Mg2CdCaS4 (Cm)
functional: r2SCAN
harmonic mean of the directional hole effective masses: 1.629 m_0

lithium fluoride (Fm-3m)
functional: PBEsol
remark: doubtful
harmonic mean of the directional hole effective masses: 2.290 m_0

Al3PAs2 (P6_3mc)
functional: PBEsol
harmonic mean of the directional hole effective masses: 0.319 m_0

Si2GeO6 (C222), (001) plane strained biaxially by +2%
functional: PBE
remark: doubtful
harmonic mean of the directional hole effective masses: 2.870 m_0